{"formula": "amorphous In-Ga-Zn-O (In:Ga:Zn = 2:1:3)", "case": "O atom (of a hydroxyl; neighbours In at 2.16 Å (which has 6 O), In at 2.20 Å (6 O), In at 2.36 Å (6 O); H at 0.975 Å; 0.98 Å from the defect) at interstitial H (charge +1; as a hydroxyl; nearest metals In at 2.5 Å, Zn at 2.6 Å, In at 2.6 Å, Zn at 2.7 Å and Zn at 2.8 Å), 1 eV broadening, energies calibrated against the measured ZnO peak", "xc": "r2SCAN with a full core hole", "remark": "not checked against measurements; a learned potential made the glass", "O K-edge absorption intensity at the top of peak 1 of 3 (as a cross section) [Mb]": 1.22, "σ_abs at O K-edge peak 2 of 3 [Mb]": 0.89, "peak absorption cross section σ_peak at the oxygen K edge (3rd peak out of 3) [Mb]": 0.87}